Computed values

WRh3 (P6_3/mmc), Ru at the Rh position, substitution level 1/18 by r²SCAN -> electronic DOS in a window of about ±0.4 eV centered on the Fermi energy 0.660 states/eV per atom
MgScRhPt (F-43m), neutral Pt vacancy, 32-atom supercell by GGA-PBEsol -> electronic DOS in a window of about ±0.4 eV centered on the Fermi energy 0.451 states/eV per atom
Pt4CuSn (C2/m) by GGA-PBEsol -> K0 222 GPa
Mg3Zn8Ga (Cm), neutral Zn vacancy (site 2 of 6), 36-atom supercell by LDA -> electronic DOS in a window of about ±0.4 eV centered on the Fermi energy 0.289 states/eV per atom